- CoMgSiO4 in Pnma, No. 62: r2SCAN+U crystallographic density Dx 3.97 g/cm^3, energy relative to competing phases 13 meV per atom
- Mg2Al4ZrSiN8 in P1: r2SCAN crystallographic density Dx 3.58 g/cm^3, cohesion energy 5.64 eV per atom
- TiFeLaSrSiN3 in P4/nmm, No. 129: r2SCAN crystallographic density Dx 5.53 g/cm^3, cohesion energy 5.57 eV per atom, total DOS at the Fermi energy 0.164 per eV per atom
- 1T-TaS2 in P-3m1, no spin: r2SCAN+rVV10 crystallographic density Dx 6.97 g/cm^3, cohesion energy 6.02 eV per atom, total DOS at the Fermi energy 0.489 per eV per atom; vs measured: TaS2 (1s, P-3m1): density 7.1 g/cm³ (pycnometry); TaS2 (phase not stated): cohesive energy 5.87 eV per atom
- ZrAgO3 in P2_1, No. 4: r2SCAN crystallographic density Dx 6.58 g/cm^3, cohesion energy 5.69 eV per atom, total DOS at the Fermi energy 0.026 per eV per atom
- MnFeAl10 in P312: r2SCAN crystallographic density Dx 3.57 g/cm^3, energy relative to competing phases 76 meV per atom, cohesion energy 3.73 eV per atom, total DOS at the Fermi energy 0.30 per eV per atom
- TiAl2O5 in C2/c, No. 15, non-spin-polarized: r2SCAN crystallographic density Dx 4.11 g/cm^3, cohesion energy 6.55 eV per atom; vs measured: TiAl2O5 (orthorhombic, Cmcm): density 3.67 g/cm³ (298 K)
- CuSrAsF7 in P2_1/c, No. 14: r2SCAN crystallographic density Dx 3.79 g/cm^3, energy relative to competing phases 28 meV per atom, cohesion energy 4.18 eV per atom